Calculated properties

| compound | system | functional | length of the newly formed Ge–Cl bond in the product [Å] | length of the newly formed Ge–H bond in the product [Å] |
|---|---|---|---|---|
| Ge(110):F (1 F per top Ge) | etch step (*Ge)(*GeF)GeF2 + HCl(g) → (*Ge)GeClF2 + *GeHF (HCl breaking the Ge-Ge chain bond; once the site has reacted with 1 F2), 1.36 nm² supercell | r2SCAN+rVV10 | 2.11 | 1.51 |